[r2SCAN+rVV10 on rev-vdW-DF2 geometries] pristine Al(111), ordered monolayer of the alcohol C4H10O (R-OH → RO* + ½ H2, R = butyl), 4.15 × 10¹⁴ molecules/cm², 2 per cell (remark: this kind of calculation missed its lab check; such changes were mostly too negative; a thicker slab binds a little more weakly): work function shift relative to the uncoated surface = -1.94 eV
[optB88-vdW on rev-vdW-DF2 geometries] rutile TiO₂, clean (110) surface, ordered monolayer of the sulfonic acid C8H18O3S (R-SO3H → RSO3* + H*, R = octyl, H* on a surface anion), 2.61 × 10¹⁴ molecules/cm², 1 per cell (remark: this kind of calculation missed its lab check; sensitive to the slab's thickness; such changes were mostly too negative): coating-induced vacuum level shift without band bending = -1.09 eV